Calculated properties

compound & case & method & remark & energy of molecular adsorption, with negative values meaning bound [eV] \\
\hline
methylated amorphous SiO$_2$ as a model for SiOCH, with 2.8 Si–CH$_3$ nm⁻² and 1.4 OH nm⁻² & bis(ethylcyclopentadienyl)ruthenium adsorbed on a full inhibitor layer of butylphosphonic acid (bound by BuPO3H2 + OH* → PC4H10O3* + H2O; 0.7 per nm²), 1.45 nm² periodic slab model & HSE06-D3(BJ)//r2SCAN+rVV10 & not checked against measurements; one patch of a glass that a learned potential made; the slab may have a lower form & -1.01 \\